K2TiTeO6 (Fm-3m, #225) / MACE-MPA-0 (machine-learned potential) / shear modulus (Hill average): 101.3 GPa / Young's modulus (Hill average): 246.5 GPa / elastic constant C11: 280.6 GPa / elastic constant C12: 76.80 GPa / elastic constant C44: 101.0 GPa / Poisson's ratio (Hill average): 0.216
Ge3SiO8 (C2/m, #12) / GGA-PBEsol / shear modulus (Hill average): 149.1 GPa / Young's modulus (Hill average): 372.0 GPa / Poisson's ratio (Hill average): 0.247 / longitudinal speed of sound in a polycrystal: 8.795 km/s / transverse speed of sound in a polycrystal: 5.097 km/s
B5AlN4As2 (P3m1, #156) / PET-OMat-S (machine-learned potential) / shear modulus (Hill average): 70.01 GPa / Young's modulus (Hill average): 186.9 GPa / elastic constant C11: 242.1 GPa / elastic constant C12: 161.9 GPa / elastic constant C13: 110.1 GPa / elastic constant C33: 493.9 GPa
Na3Ag3Sb2 (R-3m) / GGA-PBEsol / shear modulus (Hill average): 13.93 GPa / Young's modulus (Hill average): 36.15 GPa / elastic constant C11: 59.71 GPa / elastic constant C12: 19.23 GPa / elastic constant C13: 15.75 GPa / elastic constant C33: 49.13 GPa
Mg6CdO7 (R-3m, #166) / PET-MAD-S 1.6 (machine-learned potential) / shear modulus (Hill average): 110.8 GPa / Young's modulus (Hill average): 270.0 GPa / elastic constant C11: 314.6 GPa / elastic constant C12: 82.08 GPa / elastic constant C13: 73.86 GPa / elastic constant C33: 348.2 GPa
Au2AsPSe8 (P1) / PET-OMat-S+D3(BJ) (machine-learned potential) / shear modulus (Hill average): 10.30 GPa / Young's modulus (Hill average): 26.01 GPa / highest zone-centre vibration of the computed cell: 429.8 cm⁻¹ / energy of mixing from AuPSe4 and AuAsSe4 in the P-1 structure: 0.359 meV/atom / Poisson's ratio (Hill average): 0.263
BaCaMg2In2 (P-3m1, #164) / PET-OMat-S (machine-learned potential) / shear modulus (Hill average): 16.86 GPa / Young's modulus (Hill average): 41.98 GPa / elastic constant C11: 62.99 GPa / elastic constant C12: 24.32 GPa / elastic constant C13: 8.92 GPa / elastic constant C33: 44.96 GPa
CrAl5 (P6322, #182) / PET-OMAD-S (machine-learned potential) / shear modulus (Hill average): 82.19 GPa / Young's modulus (Hill average): 194.7 GPa / elastic constant C11: 202.1 GPa / elastic constant C12: 45.67 GPa / elastic constant C13: 52.23 GPa / elastic constant C33: 223.0 GPa